formula	symmetry	theory	maximum polar LO phonon wavenumber [cm-1]
monoclinic strontium chromium niobium oxide (Sr2CrNbO6)	C2/m, monoclinic	r²SCAN+U and HSE06	788
NiIrF6	R-3	r²SCAN+U and HSE06	656